DFT results

alpha-Al2O3 (R-3c), interstitial Ag, net spin 1 μB at charge +2 and 0 μB at charge +1 by HSE06 + one-dimensional multiphonon theory (remark: the same atoms are lower as another defect; from an extrapolated curve; other routes probably dominate; depends on where the coupling is taken; such values missed their lab check badly, and real capture can be far faster) => direct NMP hole capture cross section, 300 K, charge state +1 3.1e-22 cm², direct NMP hole capture cross section, 150 K, charge state +1 3.6e-23 cm², direct NMP hole capture cross section, 450 K, charge state +1 9.3e-22 cm², nonradiative hole capture coefficient at 300 K, direct multiphonon emission, for a centre initially in charge state +1 2.4e-15 cm³/s, Ea(σp) near 300 K, q = +1 before capture 0.07 eV
monoclinic ZrO2, Tc dopant on a Zr site, spin magnetic moments of 3 and 2 μB in charge states 0 and -1, respectively by HISS + one-dimensional multiphonon theory with HSE06 coupling (remark: such values missed their lab check badly, and real capture can be far faster) => electron capture cross section by direct multiphonon emission at 300 K for the defect in charge state 0 7.1e-17 cm²
ordered Hf0.5Zr0.5O2 (Pc), Fe dopant on a Hf site, spin magnetic moments of 6 and 5 μB in charge states 0 and -1, respectively by HSE06 + one-dimensional multiphonon theory (remark: the same atoms are lower as another defect; the spin is unsure; the host also self-traps holes; from an extrapolated curve; near or past the s-wave limit, so it only shows fast capture; such values missed their lab check badly, and real capture can be far faster) => direct NMP hole capture cross section, 300 K, charge state -1 2.5e-13 cm², direct NMP hole capture cross section, 150 K, charge state -1 5.3e-13 cm², direct NMP hole capture cross section, 450 K, charge state -1 1.6e-13 cm², nonradiative hole capture coefficient at 300 K, direct multiphonon emission, for a centre initially in charge state -1 1.9e-06 cm³/s, Ea(σp) near 300 K, q = -1 before capture -0.03 eV
Si, substitutional N complexed with substitutional Sn, spin magnetic moments of 1 and 0 μB in charge states 0 and -1, respectively by DD-r²SCAN + one-dimensional multiphonon theory with HSE06 coupling (remark: such values missed their lab check badly, and real capture can be far faster) => electron capture cross section by direct multiphonon emission at 300 K for the defect in charge state 0 8.5e-14 cm²
anatase (TiO2), vanadium dopant on a Ti site, spin magnetic moments of 0 and 1 μB in charge states +1 and 0, respectively by HSE06 + one-dimensional multiphonon theory (remark: the carrier changes its orbital on the way; from an extrapolated curve; such values missed their lab check badly, and real capture can be far faster) => electron capture cross section by direct multiphonon emission at 300 K for the defect in charge state +1 1.2e-14 cm², electron capture cross section by direct multiphonon emission at 150 K for the defect in charge state +1 1.8e-14 cm², electron capture cross section by direct multiphonon emission at 450 K for the defect in charge state +1 9.6e-15 cm², electron capture coefficient Cn at 300 K by direct multiphonon capture, initial charge state +1 1.5e-07 cm³/s, activation energy of the electron capture cross-section near 300 K, charge state +1 -0.01 eV
baddeleyite-type HfO2, Si dopant on a Hf site complexed with a vacancy on the O sublattice, on O bonded to 3 Hf at 2.08 Å on average, magnetization 0 μB per cell at charge 0 and 1 μB per cell at charge -1 by DD-r²SCAN + one-dimensional multiphonon theory with HSE06 coupling (remark: one vibration describes it poorly; the carrier changes its orbital on the way; from an extrapolated curve; near or past the s-wave limit, so it only shows fast capture; such values missed their lab check badly, and real capture can be far faster) => electron capture cross section by direct multiphonon emission at 300 K for the defect in charge state 0 6.1e-14 cm²
beta-Si3N4, Si antisite on the N site complexed with interstitial H, N sublattice position coordinated by 3 Si atoms, mean separation 1.74 Å, total spin magnetization 1 μB (charge state -1), 0 μB (charge state -2), metastable state of the -2 defect by HISS + one-dimensional multiphonon theory with HSE06 coupling (remark: one charge is never the lowest (negative U); the pair isn't bound at some charges; depends on where the coupling is taken; such values missed their lab check badly, and real capture can be far faster) => electron capture cross section by direct multiphonon emission at 300 K for the defect in charge state -1 8.2e-18 cm²
HfSiO4 (I41/amd), vanadium dopant on a Hf site, spin magnetic moments of 0 and 1 μB in charge states +1 and 0, respectively by HSE06 + one-dimensional multiphonon theory (remark: such values missed their lab check badly, and real capture can be far faster) => direct NMP hole capture cross section, 300 K, charge state 0 1e-16 cm², direct NMP hole capture cross section, 150 K, charge state 0 1.3e-16 cm², direct NMP hole capture cross section, 450 K, charge state 0 9.4e-17 cm², nonradiative hole capture coefficient at 300 K, direct multiphonon emission, for a centre initially in charge state 0 6.3e-10 cm³/s, Ea(σp) near 300 K, q = 0 before capture -0.01 eV
GaN, As dopant on a N site complexed with an As dopant on a N site, spin magnetic moments of 0 and 1 μB in charge states +2 and +1, respectively by HISS + one-dimensional multiphonon theory with HSE06 coupling (remark: other routes probably dominate; such values missed their lab check badly, and real capture can be far faster) => electron capture cross section by direct multiphonon emission at 300 K for the defect in charge state +2 1.4e-23 cm²
AlN, Sb dopant on a N site, spin magnetic moments of 2 and 1 μB in charge states +2 and +1, respectively by r²SCAN + one-dimensional multiphonon theory with HSE06 coupling (remark: the spin is unsure; from an extrapolated curve; other routes probably dominate; such values missed their lab check badly, and real capture can be far faster) => direct NMP hole capture cross section, 300 K, charge state +1 2e-21 cm²
bixbyite In2O3 (Ia-3), Mo dopant on an In site complexed with interstitial H, on In bonded to 6 O at 2.19 Å on average, magnetization 1 μB per cell at charge +3 and 2 μB per cell at charge +2 by HISS + one-dimensional multiphonon theory with HSE06 coupling (remark: the pair isn't bound at some charges; such values missed their lab check badly, and real capture can be far faster) => electron capture cross section by direct multiphonon emission at 300 K for the defect in charge state +3 1.1e-13 cm²
4H-SiC (P63mc), Sc dopant on a Si site complexed with a vanadium dopant on a Si site, Si(k) and Si(k) sites, total magnetization 1 μ_B (q = +1) and 0 μ_B (q = 0), metastable structure at q = 0 by DD-r²SCAN + one-dimensional multiphonon theory with HSE06 coupling (remark: the carrier changes its orbital on the way; from an extrapolated curve; such values missed their lab check badly, and real capture can be far faster) => direct NMP hole capture cross section, 300 K, charge state 0 1.1e-14 cm²
ZnO, C dopant on an O site, net magnetization 1 μB (q = +3), 0 μB (q = +2), metastable geometry for q = +3 by HSE06 + one-dimensional multiphonon theory (remark: one charge is never the lowest (negative U); the repulsion is overstated; such values missed their lab check badly, and real capture can be far faster) => direct NMP hole capture cross section, 300 K, charge state +2 2.1e-20 cm², direct NMP hole capture cross section, 150 K, charge state +2 7.1e-22 cm², direct NMP hole capture cross section, 450 K, charge state +2 9.3e-20 cm², nonradiative hole capture coefficient at 300 K, direct multiphonon emission, for a centre initially in charge state +2 1.9e-13 cm³/s, Ea(σp) near 300 K, q = +2 before capture 0.11 eV
rutile GeO2 (P42/mnm), W on Ge's site, net spin 1 μB at charge +1 and 2 μB at charge 0 by HSE06 + one-dimensional multiphonon theory (remark: other routes probably dominate; depends on where the coupling is taken; such values missed their lab check badly, and real capture can be far faster) => electron capture cross section by direct multiphonon emission at 300 K for the defect in charge state +1 3.5e-19 cm², electron capture cross section by direct multiphonon emission at 150 K for the defect in charge state +1 6.6e-19 cm², electron capture cross section by direct multiphonon emission at 450 K for the defect in charge state +1 2.6e-19 cm², electron capture coefficient Cn at 300 K by direct multiphonon capture, initial charge state +1 7.9e-12 cm³/s, activation energy of the electron capture cross-section near 300 K, charge state +1 -0.02 eV